Calculated properties

| Crystal | Symmetry | System | Method | Remark | Transition level above valence band (+1/-1) [eV] | Transition level below conduction band (+1/-1) [eV] |
|---|---|---|---|---|---|---|
| NaPr(SeO4)2 | P-1 | Cl_O, site 2i at 0.27 0.8 0.98 | HSE06 | further charges may be stable; 4f levels left out | 2.76 | 3.03 |